Calculated properties

[PBE0-D3(BJ)/SMD//B3LYP-D4] formation of HCl and SiF(OH)(SiH3)2 from SiHF(SiH3)2 and HOCl in aqueous solution, 1 M undissociated species in pure water, implicit solvent only (remark: checked against only a few measurements): Gibbs free energy of reaction at 25 °C = -341.9 kJ mol⁻¹
[LAK on r2SCAN geometries] non-crystalline In–Ga–Zn oxide with [In]:[Ga]:[Zn] = 3:2:1, In atom (bonded to 6 O at 2.13 to 2.42 Å), defect-free, melt-quenched sample 6 (remark: such values missed their lab check, which had only other elements; a learned potential made the glass): ¹¹⁵In quadrupole coupling C_Q (eQV_zz/h) = -106 MHz
[DD-r2SCAN] beta-trisilicon tetranitride, substitutional P on the Si site adjacent to substitutional Ge on the Si site, total magnetic moment 0 μB for q = +1 and 1 μB for q = 0 (remark: one charge is never the lowest (negative U)): (0/+) CTL above the VBM = 5.19 eV, (0/+) CTL below the CBM = 1.77 eV
[B3LYP-D4/C-PCM] H3PO4-assisted hydrolysis of the Si–N bond in the silicon nitride cluster model SiF3-NHSiF3 in aqueous solution, associative attack at 1 molar etchant, with 3 more water molecules included explicitly (remark: this method missed its lab check; ωB97M-V's Si-N barriers are far below those from measured etch rates): Gibbs free energy increase at 25 °C between the two points that define the ωB97M-V barrier = 42.8 kJ mol⁻¹
[harmonic transition-state theory on rev-vdW-DF2] Al(N(CH3)2)2(C5H5)_ads → Al(N(CH3)2)2_ads + C5H5_ads on the Al-terminated Ni2Al3 (10-11) surface (remark: this method missed its lab check on barriers; an adsorbate's ring lies on the surface, and has nearly left its metal): log10 of the forward rate coefficient in s⁻¹ at 200 °C = 7.4, log10 of the forward rate coefficient in s⁻¹ at 300 °C = 8.4, log10 of the forward rate coefficient in s⁻¹ at 400 °C = 9.1
[DFT (PBEsol)] Si-for-Co substitution at the CSL interface of B20 CoSi(001) and TiN(111) (Ti-terminated), one antisite atom per 1.15 nm², 6:15 coincidence of surface cells, 0° rotation, TiN strained by 1.5% and -2.4% (remark: not checked against measurements; an idealized interface, with no sites tried inside the TiN; the interface was relaxed in a higher electronic state): lowest segregation energy, referenced to a substitutional site in bulk CoSi (negative values favour segregation) = -1.74 eV
[optB88-vdW//rev-vdW-DF2] reaction CO2* → CO* + O* on Si-terminated ZrSi2(021) (axes c < a < b) (remark: not checked against measurements): energy change of the surface reaction, each species adsorbed on its own = -1.20 eV
[r2SCAN on HSE06 geometries] 4H-SiC in P63mc, S on C's site next to interstitial F, 4H polytype, charge 0, spin 1/2, on the hexagonal site of C, about Cs symmetry, nucleus: Si with 4 C at 1.88 to 1.92 Å, 5.79 Å from the atom with the most spin (remark: probably depends on the cell's size; rough, as it's sensitive to the k-mesh; the isotropic part lacks core polarization): Si-29 contact hyperfine constant = -23.2 MHz, ²⁹Si dipolar hyperfine coupling T (A∥ = a_iso + 2T) = -0.62 MHz
[r2SCAN+rVV10] F-terminated α-cristobalite SiO2(101) (4.9 F nm⁻²), etch step (*O)2SiF2 + CF3(g) → (*O)SiF2(CF3) + *O• (CF3• breaking the Si-O back bond, from the Si side; once the site has reacted with 1 HF), cell area 1.63 nm²: μ⊥(products adsorbed) − μ⊥(initial surface) per cell, positive toward the vacuum = -0.06 e Å
[DFT (r2SCAN)] metallic rhodium (Rh) in No. 225, Cu-O pair (Cu on Rh's site and interstitial O), supercell of 108 sites, pair distance 3.17 Å, 2 shared host neighbours, O with 4 neighbouring Rh (remark: not checked against measurements): E_bind (> 0 attractive, < 0 repulsive) = 0.041 eV
[r2SCAN molecular dynamics] clean Mo(110) surface after addition of 3.6 N/nm², recoil ejection of MoN from the surface, MoN incl. shared ligands, outward surface-normal recoil of 10.93 eV (one trajectory), 10 Mo-Mo and 2 N-Mo surface bonds, Mo 1.08 Å below the top atom, 0.84 nm² cell, 0 K, fragment: kicked atoms plus attached ligands, detached ones removed: normal kinetic energy of the departing fragment at 134.97 fs = 0.67 eV, normal kinetic energy of the departing fragment at 199.18 fs = 0.39 eV, normal kinetic energy of the departing fragment at 232.86 fs = 0.17 eV
[r2SCAN on HSE06 geometries] boron nitride (BN) in No. 216, vacancy on the B sublattice adjacent to substitutional O on the N site, charge -1, spin 1/2, about Cs symmetry, nucleus: B with 4 N at 1.52 to 1.59 Å, 1.52 Å from the atom with the most spin, mean of 2 alike: ¹¹B quadrupolar coupling constant CQ = -0.54 MHz, Voronoi atomic spin population ρ = -0.006 electrons
[LDA on r2SCAN+rVV10 geometries] isolated slab with 6 metal-atom layers built from bulk P21/c Hf0.5Zr0.5O2 in the (111) orientation, Hf–Zr alternating planes, no adsorbates, 1 Sr_Hf + 1 V_O / 49 Å², dopants in the outermost cation layer (remark: not checked against measurements): E_sol vs. SrO (rock salt, consumed) and HfO2 (monoclinic, released) = -0.602 eV per Sr, ΔE_vac(doped) − ΔE_vac(undoped) with ΔE_vac taken as dopant-side face minus far face = -0.43 eV
[r2SCAN molecular dynamics] clean Cu(111) surface after addition of 9.1 O/nm², recoil ejection of CuO from the surface, 11.09 eV outward recoil normal to the surface applied to all of CuO including shared ligands, one trajectory, 6 Cu-Cu, 1 Cu-O, 2 O-Cu bonds to the surface, Cu 0.75 Å below the highest atom, A = 0.66 nm², T = 0 K (remark: may be off, as the trajectory didn't conserve energy well): maximum atomic displacement in the slab as the CuO clears the surface = 1.29 angstrom
[LAK on r2SCAN geometries] amorphous ternary oxide containing gallium and zinc in a mole ratio of 1 to 2, O atom (bonded to 1 Ga and 3 Zn; 2.64 Å from the defect) at an O vacancy holding one H (charge -1; as H on metal; the missing O was bonded to 1 Ga and 3 Zn; nearest metals Zn at 1.3 Å, Ga at 1.7 Å, Zn at 2.0 Å, Zn at 2.1 Å and Zn at 3.2 Å) (remark: such values missed their lab check; a learned potential made the glass; it may ionize in a larger cell; metals trap two of the electrons, and in HSE06 such forms are almost never as stable as charge +1): nuclear quadrupole coupling constant C_Q of ¹⁷O = 2.29 MHz
[DFT (r2SCAN)] zinc-blende ZnS, interstitial Mg diffusion, path: the lowest for long-range travel, charge +2 (remark: a rival form or path lies close; not checked against measurements): lowest eigenvalue of the saddle-point elastic dipole tensor relative to the orientation-averaged ground state (positive for lattice expansion) = -2.3 eV, middle eigenvalue of ΔP = P_saddle − ⟨P_ground state⟩, with ⟨ ⟩ the average over orientations (positive for lattice expansion) = 3.1 eV, largest principal value of the saddle-point elastic dipole tensor relative to the orientationally averaged ground-state dipole tensor (positive for lattice expansion) = 3.1 eV
[PBEsol (partly with r2SCAN force constants) + T-matrix and Boltzmann transport] wurtzite AlN in P63mc, interstitial Ru, charge +2, no free-carrier scattering, 1e20 defects/cm³, averaged over directions (remark: the same calculation in r2SCAN missed its lab check on dopants that give free carriers; the defect's scattering is probably a little low): κ_lat at 300 K with boundary scattering (L = 20 nm) = 23.9 W/mK, κ_lat at 300 K with boundary scattering (L = 100 nm) = 43.9 W/mK, κ_lat at 300 K with boundary scattering (L = 1000 nm) = 68.2 W/mK
[LAK on r2SCAN geometries] amorphous ternary oxide containing indium and gallium in a mole ratio of 1 to 2, In atom (bonded to 6 O; 3.68 Å from the defect) at interstitial H (charge -1; as H on metal; nearest metals Ga at 1.6 Å, In at 2.1 Å, Ga at 2.8 Å, Ga at 2.8 Å and Ga at 2.8 Å) (remark: such values missed their lab check, which had only other elements; a learned potential made the glass; usually not the lowest form at this charge; the sign means little, as η is near 1): ¹¹⁵In quadrupole coupling C_Q (eQV_zz/h) = 121 MHz
[ωB97M-V/SMD//B3LYP-D4] the aqueous cleavage of the Zn-Se bond of Zn(OH)(H2O)2-SeH (a cluster model of ZnSe) by HF, 3 further explicit waters, etchant at 1 mol/L, a path on which the metal first binds the new group (remark: this method missed its lab check; the change with temperature is unreliable; the metal has fewer neighbors than in many solids, so may react far more easily than its film; the metal may hold too few waters; ωB97M-V's barriers on metals are below measured ones): Δ‡G at 80 °C (greatest increase from the reactants or any preceding local minimum) = 60.1 kJ mol⁻¹, per-bond log10 TST rate (rate in s⁻¹) for 1 M etchant at T = 80 °C = 4.0
[RPBE on r2SCAN geometries] tungsten monocarbide (WC) in No. 187, substitutional Be on the W site, Δμi ≤ 0 and vacancy E_f ≥ 0 as the only bounds on the rich limits, no limits from other compounds (remark: not checked against measurements; may not be converged with the cell's size): dissolution energy of Be from bulk Be (W-rich) = 4.36 eV, dissolution energy of Be from bulk Be (C-rich) = 3.96 eV
[BEEF-vdW on rev-vdW-DF2 geometries] hydroxylated monoclinic HfO2(-111) with 2.3 terminal and 2.3 bridging OH per nm², ordered monolayer of the aminosilane C22H49NSi (O-H* + R-SiMe2(NMe2) → O-SiMe2R* + HNMe2, R = octadecyl), surface density 2.29 molecules per nm², 1 in each cell (remark: not checked against measurements): per-molecule reaction energy ΔEr (from the uncoated surface and gaseous reactant, ΔEr < 0 favorable) = -2.08 eV
[optB88-vdW//rev-vdW-DF2] Ni(CH2CHCH2)2* on Si-terminated NiSi2(111) precovered by CH3* at 5.2 nm⁻², supercell area of 1.15 nm² (remark: the same calculation in rev-vdW-DF2 missed its lab check on clean surfaces): adsorption energy E_ads (negative = bound) = -1.73 eV, change in adsorption energy relative to the clean surface (positive = weaker binding) = 1.26 eV
[PBEsol ΔSCF on HSE06 geometries] SiO2 on Si(001) (model 3), Si atom (bonded to 1 H at 1.48 Å and 3 Si at 2.31 to 2.33 Å; bonded to the added H; 2.1 Å into the Si from the interface) at a Si vacancy with added 3 H (charge 0; spin moment 1 μB; 3.3 Å into the Si from the interface) in a stack (remark: atoms' shifts narrowly missed their lab check; one small model of the interface; the mean of any spin-split line; the frozen core made Si's shifts 12% too large in test molecules): Si 2p binding energy minus its mean over interior atoms of the silicon without the defect = -0.21 eV
[HSE06 ΔSCF on r2SCAN+rVV10 geometries] Si(100)-(2×1), with one F on each dimer atom, surface Si atom (bonded to F and 2 Si, and to C of the adsorbate; 1.4 Å below the adsorbate-free surface's top heavy atom) beside reacted CO2 (inserted into a surface Si-Si bond), coverage 0.85 per nm² (remark: other products may be lower): binding energy Eb of the silicon 2p3/2 level with respect to the vacuum level of the surface without adsorbates (calibrated to one measured line) = 107.16 eV, Si 2p3/2 BE shift from the substrate signal = 1.44 eV
[r2SCAN molecular dynamics] clean Al(111) surface after addition of 3.6 H/nm², recoil ejection of AlH from the surface, individual trajectory after a 3.645 eV surface-normal kick toward the vacuum on AlH as a whole, linked to the slab by 6 Al–Al bonds, its Al located 1.61 Å below the uppermost atom, 0.83 nm² cell at 0 K: force on the AlH group directed back towards the surface at 10.19 fs = 0.38 eV/Å, force on the AlH group directed back towards the surface at 21.2 fs = 1.12 eV/Å, force on the AlH group directed back towards the surface at 33.24 fs = 1.69 eV/Å, force on the AlH group directed back towards the surface at 46.35 fs = 1.64 eV/Å, force on the AlH group directed back towards the surface at 61.75 fs = 1.18 eV/Å, force on the AlH group directed back towards the surface at 85.95 fs = 0.58 eV/Å
[r2SCAN+rVV10] Ti(OiPr)4 adsorbed on hydroxylated β-Ga2O3(010), with 5.8 terminal OH and 5.8 bridging OH per nm², coverage 0.49 per nm², intact (remark: not checked against measurements): adsorption energy (negative if bound) = -2.00 eV
[DFT (r2SCAN)] amorphous ternary oxide containing gallium and zinc in a mole ratio of 1 to 1, Ga atom (bonded to 4 O; 2.86 Å from the defect) at an O vacancy holding two H (charge +2; as one H on metal and a hydroxyl; the missing O was bonded to 2 Ga and 1 Zn; nearest metals Ga at 1.8 Å, Zn at 2.2 Å, Ga at 2.9 Å, Zn at 3.1 Å and Ga at 3.2 Å) (remark: not checked against measurements; a learned potential made the glass; without the cell's charged background, about 0.2 eV higher per unit of positive charge; with the core hole its sign may differ): initial-state Ga 1s core-level binding energy shift relative to the Ga average in the defect-free film = 0.31 eV, Ga 1s binding energy shift in the initial-state approximation, relative to the same atom without the defect = 0.17 eV
[DFT (r2SCAN)] wurtzite ZnO in P63mc, Ga on Zn's site next to Na on Zn's site, charge 0, C1 symmetry, further mode above the host's phonon bands: the highest of 2 calculated, largest on an O with 1 Ga and 3 Zn as neighbours (remark: the defect has a further local mode, which wasn't calculated): harmonic vibrational wavenumber = 615 cm⁻¹
[PBE0-D3(BJ)//ωB97X-D3(BJ)] gas-phase dissociative ionization e⁻ + SeMe(tBu) → SeMe + tBu⁺ + 2 e⁻ (remark: not checked against measurements): thermochemical threshold at 0 K = 9.09 eV
[r2SCAN+rVV10] Mg/Ti co-substituted wurtzite AlN with cation-site fractions of 16.7% Mg and 16.7% Ti, (0001)-oriented film at +2% biaxial strain, single Al32Mg8Ti8N48 special quasirandom structure, lowest unconstrained polarization-switching path found for 48 formula units: volume per cation at the transition state = 22.47 Å³, c/a ratio at the transition state = 1.512, calculated E_gap (at the transition state) = 1.81 eV
[r2SCAN with semicore states] amorphous ternary oxide containing indium and gallium in a mole ratio of 2 to 1, O atom (bonded to 3 In and 1 Ga at 1.91 to 2.30 Å), defect-free, melt-quenched sample 5 (remark: such values missed their lab check; a learned potential made the glass): nuclear quadrupole coupling constant C_Q of ¹⁷O = -3.58 MHz
[DFT (r2SCAN)] titanium silicocarbide (Ti3SiC2) in No. 194, vacancy-assisted Hf migration, substitutional on the Si site, paired with V_Si (remark: not checked against measurements; activation energies built on it missed their lab check): migration barrier within the (001) plane = 1.10 eV, E_saddle,max (solute hops) − E_min (solute–vacancy pair) = 1.10 eV